Simulation summary

trigonal Tl2GeAs2S6 (space group P-3, #147) by r2SCAN + SOC => electronic band gap at the r2SCAN+SOC level 0.86 eV
cubic Ti6In2CO (space group Fm-3m, #225) by DFT (r2SCAN) => magnitude of the O quadrupole coupling constant 1.23 MHz, highest nuclear quadrupole resonance frequency of oxygen 0.370 MHz
hexagonal V4InAlN2 (space group P-6m2, #187) by DFT (r2SCAN) => formation energy per atom -0.79 eV atom⁻¹
monoclinic La3Ir2Ga4 (space group C2/m, #12) by DFT (r2SCAN) => interband imaginary permittivity ε″ at 3 eV 13, interband imaginary permittivity ε″ at 5 eV 8.3
tetragonal CaCuN (space group P4/mmm, #123) by DFT (r2SCAN) => color coordinate L* 61, color coordinate a* 1, CIELAB b* 2, chroma C* 3
orthorhombic Fr2Rh3S4 (space group Fmmm, #69) by r2SCAN+rVV10 => zz component of the Fr electric-field-gradient tensor in its principal axis system -10.4 ×10²¹ V/m², EFG asymmetry parameter η at the Fr site 0.07, zz component of the S electric-field-gradient tensor in its principal axis system -4.66 ×10²¹ V/m², EFG asymmetry parameter η at the S site 0.05, magnitude of the S quadrupole coupling constant 7.82 MHz, highest nuclear quadrupole resonance frequency of sulfur 3.91 MHz
monoclinic Rb3HTe2O8 (space group C2/m, #12) by DFT (r2SCAN) => electron DOS effective mass 0.61 mₑ, effective density of states at the conduction band edge at 300 K 1.2e+19 per cm³, splitting between the lowest and second-lowest conduction bands 1.04 eV, m_h* 13 mₑ, density of states effective mass of holes 11 mₑ, valence-band effective DOS at 300 K 8.8e+20 per cm³
orthorhombic TmCo3P2 (space group Pmmn, #59) by DFT (r2SCAN) => closest Co–P contact distance 2.14 Å, closest Tm–P contact distance 2.76 Å